Calculated properties

[r²SCAN+U+rVV10] chromium(V) fluoride (space group Pbcm): shear modulus = 11 GPa, Young modulus = 27 GPa
[r²SCAN+rVV10] Se5V3 (space group C2/m): ΔHf = -0.93 eV/atom